First-principles data

Crystal; Case; Method; Remark; log10(k∞,max/s⁻¹) at 200 °C; log10(k∞,max/s⁻¹) at 300 °C; log10(k∞,max/s⁻¹) at 400 °C
gas-phase reaction Ru(CO)4(PH3) → Ru(CO)4 + PH3; -; a collision-limit estimate on PBE0-D3(BJ); not checked against measurements; 3.1; 5.7; 7.4
gas-phase reaction Pt(triaz)2 → Pt(triaz) + triaz; triaz: 1,3-diisopropyltriazenido; a collision-limit estimate on ωB97M-V//PBE0-D3(BJ); not checked against measurements; -25.9; -17.4; -11.5
gas-phase reaction RhCp(C2H4)2 → Rh(C2H4)2 + Cp; -; a collision-limit estimate on PBE0-D3(BJ); not checked against measurements; -16.4; -10.1; -5.6
gas-phase reaction [Zn(OEt)2]2 → 2 Zn(OEt)2; -; a collision-limit estimate on CCSD(T)//PBE0-D3(BJ); not checked against measurements; -1.5; 2.2; 4.8
the gas-phase reaction YCl2(NHMe) → YCl2 + NHMe; -; a collision-limit estimate on CCSD(T)//PBE0-D3(BJ); not checked against measurements; -24.8; -17.2; -11.9
gas-phase reaction [Pb(OtBu)2]2 → 2 Pb(OtBu)2; -; a collision-limit estimate on ωB97M-V//PBE0-D3(BJ); not checked against measurements; -0.1; 3.6; 6.1
gas-phase reaction SnMe2(NMe2)2 → SnMe2(NMe2) + NMe2; -; a collision-limit estimate on CCSD(T)//PBE0-D3(BJ); not checked against measurements; -9.0; -4.0; -0.5
gas-phase reaction Ba(OEt)2 → Ba(OEt) + OEt; -; a collision-limit estimate on PBE0-D3(BJ); not checked against measurements; -21.7; -14.6; -9.7
gas-phase reaction Ba(OAc)2 → Ba(OAc) + OAc; -; a collision-limit estimate on ωB97M-V//PBE0-D3(BJ); not checked against measurements; -40.7; -30.3; -23.1
the gas-phase reaction Ga(NMe2)2(OH) → Ga(NMe2)2 + OH; -; a collision-limit estimate on r2SCAN-D4//PBE0-D3(BJ); not checked against measurements; -27.9; -19.9; -14.3
gas-phase reaction ZnMe(iBu) → ZnMe + iBu; -; a collision-limit estimate on PBE0-D3(BJ); not checked against measurements; -11.8; -6.4; -2.6
gas-phase reaction GeCl3(SH) → GeCl3 + SH; -; a collision-limit estimate on ωB97M(2)//PBE0-D3(BJ); not checked against measurements; -16.8; -10.8; -6.6
gas-phase reaction ZnCl(NHiPr) → ZnCl + NHiPr; -; a collision-limit estimate on PBE0-D3(BJ); not checked against measurements; -14.5; -8.7; -4.6
gas-phase reaction Pt(PMe3)3 → Pt(PMe3)2 + PMe3; -; a collision-limit estimate on r2SCAN-D4//PBE0-D3(BJ); not checked against measurements; 6.5; 8.6; 10.0
gas-phase reaction NbO(NEtMe)3 → NbO(NEtMe)2 + NEtMe; -; a collision-limit estimate on ωB97M(2)//PBE0-D3(BJ); not checked against measurements; -18.1; -11.3; -6.5
the gas-phase reaction [In(vinyl)Cl2]2 → 2 In(vinyl)Cl2; -; a collision-limit estimate on PBE0-D3(BJ); not checked against measurements; 5.3; 7.7; 9.4